First-principles data

Task: estimate the Stillinger-Weber (force field) result for Cd4STeSe2 (Pm).
Answer: volume 28.4 Å³/atom

Q: What does MACE-MPA-0 (machine-learned potential) give for Ga2Al2GeO8 (C2/m)?
A: The shear modulus (Hill average) is 86.31 GPa and the Young's modulus (Hill average) is 218.2 GPa.